Calculated properties

## CoPtCu [I4mm], (110) facet, 11.3 Å thin film
DFT (PBEsol) results
electronic density of states near the Fermi level (within about 0.2 eV): 0.987 states/eV per atom
spin polarization near the Fermi level: -63.25 %
highest spin magnetic moment among all atomic sites: 1.951 μB

## Mg3Y3Zn2Al, (10-10) film, about 13 Å thick (on the ordered crystal's own axes), with Gd for the outermost Y
DFT (r2SCAN) results
total magnetic moment per atom: 0.96 Bohr magnetons per atom

## Cd₂OS [Cmc2₁], neutral O vacancy, 32-site supercell
DD-RSH-CAM results
theoretical largest eigenvalue gap in the neighborhood of the Fermi level: 1.982 eV
theoretical HOMO-LUMO gap: 1.982 eV

## IrRhCoNi [R3m], (11-20) facet, 3.9 Å thin film
DFT (PBEsol) results
electronic density of states near the Fermi level (within about 0.2 eV): 1.692 states/eV per atom
spin polarization near the Fermi level: -24.91 %
highest spin magnetic moment among all atomic sites: 1.890 μB

## Mg2CdO3 [Cc], (010) surface, 15.1 Å film
DFT (r2SCAN) results
IP: 5.65 eV

## beta-bismuth orthotantalate, Cr-on-Bi substitution (site 1 of 2), substitution level 1/4
r2SCAN+rVV10 results
net spin magnetic moment per cell: 3 μB

## ordered Nb₃Se₀.₇₅S₀.₂₅ [Fm-3]
SevenNet-l3i5 (machine-learned potential) results
bulk modulus: 192 GPa

## TiNbMo [P3m1], (11-20) surface, 11.2 Å film
DFT (PBEsol) results
electronic density of states near the Fermi level (within about 0.2 eV): 1.201 states/eV per atom